DFT results

formula & symmetry & theory & remark & Sc$_{3}$Pt$_{2}$Al–Sc$_{3}$Pt$_{2}$Ga mixing energy (Immm endmembers as reference) [meV per atom] \\
\hline
Sc$_{6}$Pt$_{4}$AlGa intermetallic & C2/m & AM05 & doubtful: it includes the strain energy of another functional's geometry & 0.932 \\